Calculated properties

Crystal & Space group & System & Method & Remark & Result \\
\hline
a single Mn adatom at an A step (with a square microfacet) of Os(0001) & - & - & transition-state theory on RPBE with r2SCAN+rVV10's prefactor & the same calculation in r2SCAN+rVV10 missed its lab check on barriers & per-path rate constant for adatom hopping on the terrace at 25 °C 2e+09 s⁻¹; per-path rate constant for adatom hopping on the terrace at 100 °C 8.4e+09 s⁻¹; per-path rate constant for adatom hopping on the terrace at 250 °C 4.2e+10 s⁻¹; per-path rate constant for adatom hopping on the terrace at 400 °C 1e+11 s⁻¹ \\
a shorted capacitor of tetragonal (P4mm) KNbO3 (001) between Ru-ended RuAl(001) electrodes & - & 16 cation planes thick, ending in NbO2 below and KO above, CsCl-type RuAl strained to fit the film, abrupt single-domain model & RPBE on r2SCAN+rVV10 geometries & not checked against measurements; the electrode is strained by up to 5.8% & areal energy difference ΔE/A (polarised up minus polarised down) 0.16 J/m2 \\
reaction Rh(hfac)(CO)2* → Rh(hfac)(CO)* + CO* on Rh(211) precovered with 5.6 CO per nm² & - & 1.78 nm² cell, hfac: hexafluoroacetylacetonate & harmonic transition-state theory on optB88-vdW//rev-vdW-DF2 & the same calculation in rev-vdW-DF2 missed its lab check on clean surfaces' barriers; may be too fast, as any rise to the separated fragments isn't counted & decadic logarithm of the forward rate coefficient in s⁻¹ at 200 °C 9.6; decadic logarithm of the forward rate coefficient in s⁻¹ at 300 °C 10.2; decadic logarithm of the forward rate coefficient in s⁻¹ at 400 °C 10.6; log10 γ (reaction probability per gas-phase collision with the surface, no blocking by the layer, 300 °C) 0.0 \\
m-HfO$_{2}$ & - & Si-N pair (Si$_\text{Hf}$–N$_\text{i}$), charge +2, spin 1/2, about C1 symmetry & r2SCAN on HSE06 geometries & - & total hafnium spin population 0.03 electrons; total nitrogen spin population 0.57 electrons; total oxygen spin population 0.40 electrons; total silicon spin population 0.00 electrons \\
rhombohedral ZnInGaO$_{4}$ & R3m, rhombohedral & Ag on the Ga site (Ag$_\text{Ga}$), ordered model, neutral & HSE & its small supercell probably lowers the symmetry & d(Ag–O) for the 5th nearest O atom 2.12 Å; spring constant along the line from silver to the 5th closest oxygen atom 4.3 eV/Å² \\
β-Si3N4 & P63/m & interstitial Ag, charge -2, spin 1/2, about Cs symmetry, nucleus: N with 3 Si at 1.67 to 1.74 Å, 3.98 Å from the atom with the most spin & HSE & this charge is never the stable one & isotropic hyperfine parameter A$_{iso}$ of ¹⁴N 6.63 MHz; ¹⁴N dipolar HFCC A$_{dip}$ (A∥ = A$_{iso}$ + 2A_dip) 0.54 MHz; ¹⁴N quadrupole coupling constant e²qQ/h -1.51 MHz; asymmetry parameter η 0.56; integrated spin magnetization in the atom's Voronoi volume 0.010 electrons; net s-electron spin within the atom's projector augmented-wave sphere 0.002 electrons \\
hydroxylated monoclinic ZrO$_{2}$(-111) with 4.5 bridging OH per nm² & - & ordered monolayer of the silanetriol C6H8O3Si (O-H* + R-Si(OH)3 → O-Si(OH)2R* + H2O, R = phenyl), 2.25 molecules per nm², 1 per cell & BEEF-vdW on rev-vdW-DF2 geometries & not checked against measurements; the silanes aren't cross-linked; protons moved, so the layer isn't quite the equation's product; includes a rearrangement of the surface & grafting energy per molecule from the vapour onto the ungrafted surface (favourable when negative) -1.32 eV \\
single-silanol-terminated (101) surface of α-cristobalite SiO$_{2}$ with a hydroxyl density of 4.9 nm⁻² & - & etch step (*CH2)(*O)2SiF + H(g) → (*CH2)(*O)SiHF + *O• (H• breaking the Si-O back bond, from the Si side; CH2 in place of one of the site's O neighbours), 1.63 nm² cell & transition-state theory on HSE06-D3(BJ)//r2SCAN+rVV10 with a CCSD(T) cluster correction & this method missed its lab check on barriers; a lower path may exist; semilocal DFT tends to lower or remove radicals' barriers; the saddle may be that of another motion & decadic logarithm of the barrier-crossing frequency per vacant site in s⁻¹ from the gas at 1 Torr and 25 °C -34.8; decadic logarithm of the barrier-crossing frequency per vacant site in s⁻¹ from the gas at 1 Torr and 250 °C -17.7; decadic logarithm of the barrier-crossing frequency per vacant site in s⁻¹ from the gas at 1 Torr and 600 °C -8.7 \\
cluster of 5 Bi atoms on the bare MgO(100) surface & - & unreacted with the surface & rev-vdW-DF2 & the same calculation in r2SCAN+rVV10 missed its lab check; the flat form isn't level & flat-lying to heaped or upright conversion energy -0.65 eV \\
polar orthorhombic (Pca21) ZrO2 with Y on 12.5% of the cation sites, Ge on 6.25% of the cation sites and compensating vacancies on 3.12% of the O sites & - & stress-free, one quasi-random Zr26Y4Ge2O62 cell, uniform polarization reversal through the tetragonal structure & r2SCAN+rVV10 & not checked against measurements; the polar phase is strongly distorted; the tetragonal structure is distorted; the reversed state isn't stable & barrier height to the tetragonal (t) phase 9.5 meV per formula unit \\
hexagonal La2O3 & P-3m1 & Si on La's site next to interstitial H, charge -2, C1 symmetry & r²SCAN & the structure may be metastable in r2SCAN & average distance between the defect H atom and 2 neighboring La atoms 2.480 Å; average distance between the defect Si atom and 2 neighboring O atoms 1.716 Å; net integrated spin magnetization 0 Bohr magnetons \\
Ia-3 In$_{2}$O$_{3}$ with 4.8×10²⁰ Br atoms/cm³ occupying 1.04% of the O positions & - & periodic array of neutral dopants, at the undoped r2SCAN lattice, no spin-orbit coupling & LAK on r2SCAN geometries & the same calculation in HSE06 missed its lab check & calculated doping-induced change in the separation of the host-like conduction and valence band edges 0.014 eV \\